Simulation summary

## tetragonal Rh$_5$Ru$_4$V$_4$ [I4/m, #87]
r²SCAN results
unscreened plasma energy of free electrons: 3.44 eV
least unscreened plasma energy over polarisations: 3.11 eV
lowest plasmon: 9.83 eV
plasmonic quality −ε1/ε2 at 633 nm: 0.15
sunlight absorbed by an opaque piece: 28 %
daylight through a 10 nm film: 7 %

## monoclinic Sn$_2$In$_4$Ba$_3$ [C2/m, #12]
r²SCAN results
shear modulus: 23.0 GPa
Young's modulus: 56.0 GPa
Poisson ratio: 0.22
density: 5.77 g/cm³
hydrostatic bulk modulus: 30.4 GPa
universal anisotropy index: 0.83

## monoclinic Al$_8$Zn$_2$Cr [C2/m, #12]
r²SCAN results
quadrupole coupling size (Zn): 2.12 MHz
highest NQR line (Zn): 0.586 MHz

## FrCrBr3 [C2/m]
HSE06 results
calculated band gap: 2.6 eV

## Y4Bi2AsSe [P2/m]
r²SCAN+rVV10 results
nearest neighbours (Y–As): 2.92 Å
nearest neighbours (Y–Se): 2.97 Å
nearest neighbours (Y–Bi): 3.07 Å

## orthorhombic Bi$_6$Sr$_5$Ba$_5$ [Amm2, #38]
r²SCAN+rVV10 results
elastic constant (C11): 43.8 GPa
elastic constant (C12): 11.6 GPa
elastic constant (C13): 11.1 GPa
elastic constant (C22): 66.9 GPa
elastic constant (C23): 20.7 GPa
elastic constant (C33): 69.4 GPa

## monoclinic TiPa$_2$Na$_3$Se$_6$ [C2/m, #12]
r²SCAN results
nearest neighbours (Ti–Se): 2.75 Å
nearest neighbours (Pa–Se): 2.82 Å
nearest neighbours (Na–Se): 2.93 Å

## β-thorium disilicide
r²SCAN results
states at the Fermi level per eV per atom of its element (Th 6d): 0.37
states at the Fermi level per eV per atom of its element (Th 5f): 0.33
states at the Fermi level per eV per atom of its element (Si 3p): 0.19

## monoclinic GaMn$_3$Li$_2$O$_8$ [C2/m, #12]
r²SCAN+U results
field gradient Vzz (Li): -0.027 ×10²¹ V/m²
field gradient's asymmetry (Li): 0.08
quadrupole coupling size (Li): 0.026 MHz
highest NQR line (Li): 0.013 MHz
field gradient Vzz (Ga): -3.86 ×10²¹ V/m²
field gradient's asymmetry (Ga): 0.65

## orthorhombic Cr$_2$LaCaO$_6$ [Pmn2$_1$, #31]
r²SCAN+U results
electrons per atom (filled shells, La 5d): 1.2
band centre from the valence band top (filled shells, La 5d): -3.59 eV
electrons per atom (filled shells, La 4f): 0.2
band centre from the valence band top (filled shells, La 4f): -2.49 eV
electrons per atom (filled shells, Cr 3d): 4.0
band centre from the valence band top (filled shells, Cr 3d): -2.87 eV

## orthorhombic GaSc$_2$Ge [Amm2, #38]
r²SCAN results
nearest neighbours (Ga–Ge): 2.55 Å
nearest neighbours (Sc–Ga): 2.80 Å
nearest neighbours (Sc–Ge): 2.82 Å

## rhombohedral EuRbS$_2$ [R$\bar{3}$m, #166]
r²SCAN+rVV10 results
elastic constant (C11): 76.3 GPa
elastic constant (C12): 21.6 GPa
elastic constant (C13): 26.6 GPa
elastic constant (C33): 67.6 GPa
elastic constant (C44): 24.8 GPa
elastic constant (C14): 10.0 GPa

## MnTi6S12 [C2/m]
r²SCAN results
net magnetic moment: 0.2 μB/atom

## orthorhombic FeTaP [Pnma, #62]
r²SCAN results
field gradient Vzz (Ta): -13.1 ×10²¹ V/m²
field gradient's asymmetry (Ta): 0.44
quadrupole coupling size (Ta): 1002 MHz
highest NQR line (Ta): 210 MHz
field gradient Vzz (Fe): 2.01 ×10²¹ V/m²
field gradient's asymmetry (Fe): 0.81

## tetragonal Rh$_5$ScY$_2$Si$_2$ [P4/mbm, #127]
r²SCAN results
resistivity times mean free path along worst axis: 98.0 ×10⁻¹⁶ Ω m²

## hexagonal Zn$_6$ZrSc$_2$ [P6/mmm, #191]
r²SCAN results
plasma frequency: 4.52 eV
rms Fermi velocity: 4.99 ×10⁵ m/s
resistivity times mean free path: 12.8 ×10⁻¹⁶ Ω m²
lowest plasma frequency: 3.77 eV
highest plasma frequency: 5.73 eV
resistivity times mean free path along best axis: 8.12 ×10⁻¹⁶ Ω m²

## RbTlCaCl4 [I4mm]
r²SCAN+rVV10 shifted to the HSE06 gap results
onset of direct absorption at 1 per μm: 5.49 eV
calculated onset above band gap: 0.01 eV
onset of direct absorption at 10 per μm: 5.73 eV
direct absorption at 589 nm: 0.00 per μm
efficiency of an ideal solar cell 0.5 μm thick by direct absorption: 0.0 %

## LuOs2 [P63/mmc]
r²SCAN results
resistivity times mean free path along worst axis: 16.5 ×10⁻¹⁶ Ω m²

## monoclinic RhCa$_4$Ba [C2/c, #15]
r²SCAN results
resistivity times mean free path along worst axis: 49.7 ×10⁻¹⁶ Ω m²
spin polarisation of current: -19 %

## RaSr5O6 [C2/m]
r²SCAN shifted to the HSE06 gap results
onset of direct absorption at 1 per μm: 4.45 eV
calculated onset above band gap: 0.15 eV
onset of direct absorption at 10 per μm: 5.22 eV
direct absorption at 589 nm: 0.00 per μm
efficiency of an ideal solar cell 0.5 μm thick by direct absorption: 0.0 %

## tetragonal TiZnCu$_2$S$_4$ [I$\bar{4}$2m, #121]
r²SCAN results
nearest neighbours (Cu–S): 2.29 Å
nearest neighbours (Ti–S): 2.30 Å
nearest neighbours (Zn–S): 2.34 Å

## orthorhombic Zn$_5$AgBa$_6$ [Cmmm, #65]
r²SCAN results
formation energy: -0.2 eV/atom

## orthorhombic Ni$_3$Te$_2$ [Ibam, #72]
r²SCAN results
mean Bader basin volume (Ni): 12.3 Å³
mean Bader basin volume (Te): 22.7 Å³

## monoclinic InMn$_2$KCl$_8$ [C2/m, #12]
r²SCAN+U+rVV10 results
formation energy: -1.6 eV/atom

## triclinic bismuth niobate
r²SCAN shifted to the HSE06 gap results
refractive index at long wavelengths: 2.33
electronic permittivity: 5.45
refractive index at 589 nm: 2.42
birefringence at long wavelengths: 0.068
birefringence at 589 nm: 0.074
Abbe number: 21

## triclinic NaI·2H$_2$O [P$\bar{1}$, #2]
r²SCAN+rVV10 results
elastic constant (C11): 23.9 GPa
elastic constant (C12): 14.7 GPa
elastic constant (C13): 13.4 GPa
elastic constant (C22): 23.3 GPa
elastic constant (C23): 12.8 GPa
elastic constant (C33): 25.1 GPa

## orthorhombic Al$_4$AuBa$_3$ [Pmmn, #59]
r²SCAN results
bulk modulus: 31 GPa

## orthorhombic Rh$_5$SrP$_3$ [Cmcm, #63]
r²SCAN results
electrons per atom (filled shells, Rh 4d): 8.3
band centre from the Fermi level (filled shells, Rh 4d): -2.95 eV
electrons per atom (filled shells, P 3p): 3.5
band centre from the Fermi level (filled shells, P 3p): -4.82 eV

## monoclinic SnMgPb$_2$Cl$_8$ [P2/m, #10]
r²SCAN+rVV10 results
formation energy: -1.5 eV/atom

## trigonal Mo$_2$LaCsO$_8$ [P$\bar{3}$m1, #164]
r²SCAN results
mean electron effective mass: 1.80 m_e

## hexagonal NdLaCl$_6$ [P$\bar{6}$, #174]
r²SCAN+rVV10 shifted to the HSE06 gap results
refractive index at long wavelengths: 1.89
electronic permittivity: 3.59
refractive index at 589 nm: 1.93
birefringence at long wavelengths: 0.037
birefringence at 589 nm: 0.039
Abbe number: 38

## hexagonal Zn$_3$AuPtPdZr$_3$ [P$\bar{6}$, #174]
r²SCAN results
mean Bader charge (Zr): 1.70 e
mean Bader charge (Pd): -1.60 e
mean Bader charge (Pt): -1.98 e
mean Bader charge (Au): -1.35 e
mean Bader charge (Zn): -0.06 e